HSE run on In_P near the interface of pseudomorphic In₀.₅Ga₀.₅As on InP(001), 5.2 Å into the InP from interface 1, at a site bonded to 4 In (remark: one site in one model; not converged with the cell's size; this method missed its lab check) finished: disproportionation energy U_eff for 2 D^q → D^(q+1) + D^(q−1), q = +1 = 0.35 eV
PBEsol ΔSCF on r²SCAN+rVV10 geometries run on AlN (101̄0) face with all top aluminum sites singly occupied by OH and all top nitrogen sites singly occupied by hydrogen, C atom (in C8H25HfN4; bonded to 3 H and N; one of 8 alike) of reacted Hf(NMe2)4 (split into C6H18HfN3 (on O) and C2H7N (with H from the slab, with no bond to the surface)), coverage 1.08 per nm² (remark: not checked against measurements; the surface is metastable, as it has a lower form; other products may be lower) finished: core-level C 1s binding-energy shift relative to C bonded to 3 H and N in gaseous Hf(NMe2)4, a mean over 8 such atoms = -1.05 eV
harmonic transition-state theory on optB88-vdW//rev-vdW-DF2 run on reaction Cu(CH₃CH(CH₂)CH₃)* → Cu* + CH₃CH(CH₂)CH₃* on Al/Cu-terminated θ-CuAl₂(101) (remark: the same calculation in rev-vdW-DF2 missed its lab check on barriers; the surface itself rearranges; only an estimate, as no saddle converged) finished: log10 of the reverse reaction rate per site in s⁻¹ at unit coverages and 300 °C = 10.4
optB88-vdW//rev-vdW-DF2 run on Ir(MeCp)(chd) adsorbed on Ir(100), chd: 1,3-cyclohexadiene (remark: the same calculation in rev-vdW-DF2 missed its lab check; an adsorbate's ring lies on the surface, and has nearly left its metal) finished: surface binding energy of the adsorbate, E_b (negative if bound) = -4.53 eV, formation energy relative to Ir(s), CH₄(g) and H₂(g) = 9.06 eV
HSE run on α-quartz silica (space group P3₂21), germanium-aluminum pair (Ge_Si–Al_Si), net spin 2 μB at charge +1 and 1 μB at charge 0, in a metastable form at charge +1 (remark: the pair isn't bound at some charges; from an extrapolated curve; such barriers missed their lab check, and real ones can be far lower) finished: classical h⁺ capture barrier (CCD curve crossing, q_initial = 0) = 0.19 eV, hole capture barrier from Marcus theory (initial charge state 0) = 0.20 eV
transition-state theory on r²SCAN+rVV10 run on single Ga adatom on clean GaAs(110) (remark: this method missed its lab check on barriers) finished: single-path hopping rate in the second most favourable direction at 25 °C = 200 s⁻¹, single-path hopping rate in the second most favourable direction at 100 °C = 20000 s⁻¹, single-path hopping rate in the second most favourable direction at 250 °C = 3.8e+06 s⁻¹, single-path hopping rate in the second most favourable direction at 400 °C = 7.1e+07 s⁻¹
PBEsol on HSE06 geometries run on β-Si3N4 (space group P63/m), Ag on Si's site, charge -1, spin 1, about Cs symmetry, nucleus: N with 2 Si at 1.67 to 1.68 Å and 1 Ag at 2.08 Å, 2.08 Å from the atom with the most spin (remark: the sign means little, as η is near 1) finished: C_Q(¹⁴N) = -3.16 MHz
HISS run on bixbyite indium oxide, vacancy-tin pair (V_In–Sn_In), on the In site with 6 O neighbours at a mean 2.18 Å and the In site with 6 O neighbours at a mean 2.19 Å, net spin 1 μB at charge -1 and 0 μB at charge -2, in a metastable form at charge -2 (remark: one charge is never the lowest (negative U); the host also self-traps holes; such values missed their lab check) finished: emission FWHM at 0 K for hole capture in charge state -2 = 0.50 eV
RPBE ΔSCF on r²SCAN+rVV10 geometries run on bare Mo(110), surface Mo atom (bonded to H and 10 Mo, and to Si of the adsorbate; level with the adsorbate-free surface's top heavy atom; one of 2 alike) beside reacted SiH2(NEt2)2 (split into C8H21N2Si (on Mo) and H (on Mo)), coverage 0.65 per nm² (remark: its lab check passed, but had no case like this; other products may be lower) finished: Mo 3d5/2 binding energy (referenced to the Fermi level, calibrated to one measured line) = 227.58 eV, binding energy offset of the molybdenum 3d5/2 photoemission peak from the substrate's own peak = -0.31 eV
r²SCAN with a full core hole run on indium gallium oxide (amorphous, 1 In per 5 Ga), O atom (neighbours Ga at 1.86 Å (which has 5 O), Ga at 1.87 Å (4 O), In at 2.22 Å (6 O)), defect-free, quenched sample 6, 1 eV broadening, energy scale calibrated to ZnO's measured peak (remark: such values missed their lab check; a learned potential made the glass) finished: leading-edge position of the O K-edge XAS at σ_abs = 0.25 Mb = 532.69 eV, center of mass of the O K-edge XAS spectrum between 528 and 548 eV = 538.67 eV, energy of the 1st of 3 peaks in the oxygen K-edge X-ray absorption spectrum = 534.5 eV, O K-edge XAS peak position (peak 2 of 3) = 537.9 eV, energy of the 3rd of 3 peaks in the O K-edge XAS spectrum = 545.2 eV
rev-vdW-DF2 run on reaction HCl* → Cl* + H* on Ru/Si-terminated CsCl-type RuSi(110) precovered with 8.2 Cl per nm², 0.97 nm² cell (remark: this method missed its lab check on clean surfaces' barriers; the surface itself rearranges; the layer has a lower arrangement that the search missed; the layer rearranges into a higher form than its reference, and a lower one may exist; the search may have missed a lower arrangement of the layer) finished: activation energy from the adsorbed reactant = 0.60 eV
RPBE + Boltzmann transport run on Ag₂Ca (space group Imma) (remark: the same calculation in r2SCAN missed its lab check) finished: ρ_ph along the a axis at 673 K = 14.4 uOhm cm, b-axis phonon-limited resistivity at 673 K = 26.8 uOhm cm, c-axis phonon-limited resistivity at 673 K = 19.9 uOhm cm, direction-averaged phonon-limited resistivity at 673 K = 19.1 uOhm cm
HSE06-D3//r²SCAN+rVV10 run on pyridine adsorbed on clean GaP(110), coverage 0.80 per nm², intact (remark: the same calculation in r2SCAN+rVV10 missed its lab check) finished: adsorption energy, negative when adsorption is favourable = -1.51 eV
PBEsol on rescaled r²SCAN geometries run on Al₃Os₂ (space group I4/mmm), freestanding 3.09 nm (101) film, 51 atomic layers, both faces Al-terminated and cut 0.59 Å above the next Al layer (remark: this method missed its lab check on elements' work functions) finished: workfunction ϕ = 3.99 eV
r²SCAN+rVV10 on rev-vdW-DF2 geometries run on pristine Cu(100), ordered monolayer of the thiol C7H8S (R-SH → RS* + ½ H2, R = benzyl), 3.94 molecules per nm², 2 per cell (remark: not checked against measurements) finished: φ (uncoated substrate) = 4.66 eV
r²SCAN run on VN (vanadium nitride) (space group P6̄m2), silicon at the nitrogen position (remark: not checked against measurements) finished: heat of solution of silicon (references: bulk Si, N₂) = 7.02 eV